First-principles data

At the LAK on r²SCAN geometries level, 4H-SiC (P63mc) with Mg on 2.78% of the C sites (1.3×10²¹ cm⁻³) (periodic array of neutral dopants, site beside 4 Si (quasi-cubic), at the undoped r2SCAN lattice, site symmetry 1, no spin-orbit coupling) (remark: not checked against measurements; another form is close in energy, and other methods may prefer it) shows a hole–dopant coupling strength (RMS matrix element × cell volume, Δk = 0.79 Å⁻¹, 0.27 eV from the VBM) of 88 eV Å³. At the r2SCAN level, Be-substituted BP (F-43m, B-site dopant fraction 6.25%, dopant concentration 2.7×10²¹ cm⁻³) (periodic charge-neutral doping, pristine r2SCAN lattice constants, SOC not included) (remark: not checked against measurements) shows a hole–dopant coupling strength (RMS matrix element × cell volume, Δk = 0.98 Å⁻¹, 0.48 eV from the VBM) of 80 eV Å³.